First-principles data

| formula | symmetry | system | functional | remark | work function φ [eV] |
|---|---|---|---|---|---|
| NiHf$_3$Ge$_2$(100) surface | Pnma | 10.6 Å thick layer | r2SCAN+rVV10 | - | 4.34 |
| AuV$_5$(100) surface | Cmmm | 8.7 Å thick layer | HSE | - | 4.75 |
| ZnAgSc$_4$(110) surface | P4/mmm | 6.9 Å thick layer | HSEsol | doubtful: the differences between the cells may be largely numerical noise or rounding | 3.18 |
| AgPt$_4$(001) surface | C2/m | 12.0 Å thick layer | GGA-PBEsol | - | 5.76 |
| Sn$_2$IrRhCa(100) surface | P4/nmm | 4.4 Å thick layer | r²SCAN | - | 3.91 |
| Cu$_3$Ba$_2$O$_5$(100) surface | Cmmm | 7.9 Å thick layer | HSE | - | 4.37 |
| AlTaSi(0001) surface | P3$_2$12 | 9.0 Å thick layer | r²SCAN | - | 3.99 |
| Zn2In3 | P4/mbm | (101) surface, 12.6 Å film | GGA-PBEsol | - | 4.04 |
| TaZr$_2$Se$_6$ | R$\bar{3}$ | sheet, 2 monolayers | rVV10 | - | 5.15 |
| Au$_2$La$_3$Si$_4$(010) surface | C2/m | 8.5 Å thick layer | HSE | - | 3.39 |
| Ga$_2$Pd$_6$Sc(110) surface | C2/m | 7.7 Å thick layer | HISS | - | 4.52 |
| AgPdZr(11$\bar{2}$0) surface | P6$_3$/mmc | 4.7 Å thick layer | r²SCAN | - | 4.22 |